Computed values

We ran PBEsol on Co at the Σ9 (221)[1-10] symmetric tilt boundary in face-centred cubic Ir (replacing Ir, 4.51 solute atoms per nm²) and found that its Co solute magnetic moment is 1.61 μ_B. When interstitial F neighboring an Al substitutional on Ga in wurtzite GaN (space group P6_3mc) (charge 0, spin 1/2, about Cs symmetry, nucleus: N with 4 Ga at 1.93 to 1.97 Å, 2.69 Å from the atom with the most spin) is calculated with DD-PBE0 on HSE06 geometries (remark: this charge is never the stable one), the isotropic part of the nitrogen-14 hyperfine tensor is 15.6 MHz, the ¹⁴N dipolar HFCC A_dip (A∥ = A_iso + 2A_dip) is 4.47 MHz, the ¹⁴N quadrupole coupling constant e²qQ/h is 0.30 MHz and the atomic spin population (Voronoi partitioning) is 0.082 electrons. When interstitial Cu neighboring a Zn substitutional on Al in α-Al2O3 (charge +1, spin 1/2, about C1 symmetry, nucleus: O with 4 Al at 1.93 to 2.08 Å and 1 Cu at 1.96 Å, 1.96 Å from the atom with the most spin) is calculated with HSE06, the oxygen-17 hyperfine interaction tensor eigenvalue closest to zero is -18.6 MHz, the ¹⁷O principal hyperfine coupling constant (middle by magnitude) is -18.7 MHz, the oxygen-17 hyperfine interaction tensor eigenvalue farthest from zero is -61.7 MHz and the core-polarization contribution to the ¹⁷O isotropic hyperfine coupling constant is 11.0 MHz. When a S substitutional on Si in 4H-SiC (4H polytype, charge -1, Cs symmetry, atom: the defect's S, with 3 C as neighbours) is calculated with HSE06 at r2SCAN's lattice, the largest wavenumber from the one-atom partial Hessian (rest of the 96-site supercell frozen, one k-point) is 360 cm⁻¹. When an ordered monolayer of the phosphonic acid C6H7O3P (R-PO(OH)2 → RPO3H* + ½ H2, R = phenyl) on unmodified niobium (110) (coverage 5.21 molecules nm⁻², 2 per surface cell) is calculated with BEEF-vdW on rev-vdW-DF2 geometries (remark: not checked against measurements; a packing that reacted further is lower, so the layer may not last), the monolayer formation energy per molecule from the uncoated substrate and the vapor (negative values favorable) is -1.99 eV. We ran r2SCAN on In_Hf point defect close to the interface of amorphous HfO2 on amorphous InGaZnO4 (interface 1, depth 2.1 Å into a-HfO2, 7 oxygen neighbors) (remark: one site in one model; shallow levels aren't counted) and found that its stable defect charge at EF − EV = 0, with EV that of a-InGaZnO4 is 1 e and its stable charge q with the Fermi energy at the amorphous InGaZnO4 conduction-band edge is -1 e. We ran RPBE//r2SCAN+rVV10 on the reaction Ga* + F* + HNMe2(g) → Ga(NMe2)* + HF(g) at a top Ga atom (originally bonded to 6 F) on GaF3(01-12) surface at a six-coordinate site (cell area 2.01 nm²) (remark: not checked against measurements; a state may be metastable) and found that its energy change on ligand uptake is 0.93 eV. When C on Ge's site next to a vacancy of Ge in diamond-cubic Ge (space group Fd-3m) (at the measured lattice, charge -1, spin 1/2, about Cs symmetry, nucleus: Ge with 4 Ge at 2.45 Å, 6.42 Å from the atom with the most spin, mean of 2 alike) is calculated with HSE06 (remark: sensitive to the k-mesh; the isotropic part lacks core polarization), the ⁷³Ge principal hyperfine coupling constant of smallest magnitude is -1.43 MHz, the intermediate-magnitude principal value of the ⁷³Ge hyperfine tensor is -1.44 MHz and the ⁷³Ge principal hyperfine coupling constant (largest in magnitude) is -3.11 MHz. We ran HSE06 on r2SCAN geometries on an H atom (neighbours In at 1.94 Å (which has 5 O), In at 2.23 Å (5 O), In at 2.24 Å (5 O); nearest O at 2.61 and 2.65 Å) at an O vacancy holding two H (charge +2; as one H on metal and a hydroxyl; the missing O was bonded to 3 In and 1 Ga; nearest metals In at 2.1 Å, In at 2.2 Å, Ga at 2.4 Å, In at 2.4 Å and Ga at 3.7 Å) in amorphous In-Ga-Zn oxide (In:Ga:Zn = 3:2:1) (remark: such values missed their lab check, which had only other elements; a learned potential made the glass) and found that its electric quadrupole coupling constant C_Q of the ²H nucleus is 0.021 MHz and its electric field gradient asymmetry parameter is 0.47. When the ALD surface step MoOF4* + B* → MoOF3* + BF* on Mo(110) with 23.2 nm⁻² of preadsorbed B (A = 1.12 nm²) is calculated with r2SCAN+rVV10//rev-vdW-DF2 (remark: the same calculation in rev-vdW-DF2 missed its lab check on clean surfaces' barriers; the barrier may be too high, as the path starts above the reactants' lowest state; the barrier may be too low, as DFT didn't follow the whole path; DFT didn't follow the whole path), the activation energy relative to the separately adsorbed reactants is 1.05 eV. When an O atom (neighbours Zn at 1.88 Å (which has 4 O), Ga at 1.92 Å (5 O), Zn at 1.95 Å (4 O); 2.62 Å from the defect) at interstitial H (charge -1; as H on metal; nearest metals Ga at 1.5 Å, Zn at 2.8 Å, Zn at 2.9 Å, Ga at 3.1 Å and Ga at 3.2 Å) in amorphous GaZnO_x (Ga/Zn = 1/1) is calculated with HSE06 on r2SCAN geometries (remark: such values missed their lab check; a learned potential made the glass; usually not the lowest form at this charge), the ¹⁷O C_Q is 4.18 MHz and the electric field gradient asymmetry parameter is 0.09. When the gas-phase dissociation CrO2H(OiPr) → CrO2H + OiPr is calculated with CCSD(T)//ωB97X-D3(BJ) (remark: not checked against measurements; some of this molecule's thresholds have a large triples correction), the bond dissociation energy at 0 K is 4.21 eV. When the transfer of a 1,3-cyclohexadiene ligand from adsorbed RhO(chd) to the Rh(100) surface to leave adsorbed RhO (chd: 1,3-cyclohexadiene) is calculated with optB88-vdW//rev-vdW-DF2 (remark: the same calculation in rev-vdW-DF2 missed its lab check), the barrier height from the adsorbed reactant to the transition state is 0.45 eV. We ran r2SCAN+rVV10 on polar orthorhombic (Pca21) HfO2 with Tb on 12.5% of the cation sites and compensating vacancies on 3.12% of the O sites (stress-free, one quasi-random Hf28Tb4O62 cell, uniform polarization reversal with the polar and spacer layers swapping roles) (remark: 4f levels left out) and found that its volume per cation site (TS) is 34.00 Å3 and its theoretical bandgap (at the transition state) is 4.41 eV. When a Pd substitutional on As in monoclinic As2Se3 (3-fold Se-coordinated 4e site, d_avg = 2.42 Å, growth conditions minimizing the formation energy, μ_Pd = -0.87 eV and μ_As = -0.27 eV with the elemental references set to zero) is calculated with r2SCAN+rVV10 with HSE06 band edges (remark: not converged with the cell's size; not checked against measurements), the energy of formation for net charge +2 with the electron chemical potential at the VBM is 1.27 eV. When an In vacancy near the interface of HfO2 on In-terminated InAs(001) (1.0 Å into the InAs from interface 2, the lower cation-terminated (001) face of InAs against HfO2, at a site bonded to 2 As + 2 O) is calculated with r2SCAN (remark: one site in one model; the defect moves or rebonds away from this site; includes a wider rearrangement of the stack; the same calculation in HSE06 missed its lab check), the effective U for charge state -1 is 1.06 eV and the effective U for charge state -2 is -1.11 eV.